First-principles data

When a Si atom (in a molecule with no bond to the surface; bonded to 3 C and Cl) of intact adsorbed SiMe3Cl on amorphous SiO$_{2}$ with 4.1 OH groups/nm² (adsorption density 0.69 nm⁻²) is calculated with PBEsol ΔSCF on r²SCAN+rVV10 geometries (remark: not checked against measurements; one small patch, and a learned potential made the glass; the surface is metastable, as it has a lower form), the Si 2p3/2 core-level shift with respect to Si bound to 3 C and Cl in gaseous trimethylchlorosilane is -0.20 eV.